At the a mean-field microkinetic model on RPBE//rev-vdW-DF2 (worse than guessing on published processes) level, two-step (AB) thermal ALD of Mo on single-crystal Mo(111), A = MoOCl₄, B = CH₃OH (doses: 10 Pa for 2 s then 100 Pa for 10 s, with 5 s purges) (remark: this model missed its lab check; saturation is unsure, as dense layers rebuild the surface; no growth of Mo; that may be false, as this functional puts deposition too far uphill) shows a net Mo growth per cycle (100 °C) of 0.00 atoms/nm².